Calculated properties

Q: What does BEEF-vdW give for a neutral H interstitial defect in PtNb (P4/mmm) (32-atom cell, Nb-rich) (remark: doubtful: it includes the strain energy of another functional's geometry)?
A: The formation energy is 0.44 eV.

Task: estimate the OFR2 result for the neutral Ti vacancy (site 2 of 4) in NbTi<sub>3</sub>C<sub>2</sub>N<sub>2</sub> (Pm) (32-atom cell, from the pure elements) (remark: doubtful: it includes the strain energy of another functional's geometry).
Answer: formation energy 4.33 eV

Task: estimate the GGA-PBEsol result for neutral antisite Hf on the In sublattice in InHf<sub>2</sub>N (P6<sub>3</sub>/mmc) (32-atom cell, from the pure elements).
Answer: formation energy 0.85 eV

Task: estimate the HSE result for neutral antisite Mn on the vanadium sublattice in MnV<sub>2</sub>Br<sub>6</sub> (C2/m) (27-atom cell, from the pure elements) (remark: not the ground state; doubtful: it includes the strain energy of another functional's geometry).
Answer: formation energy 0.74 eV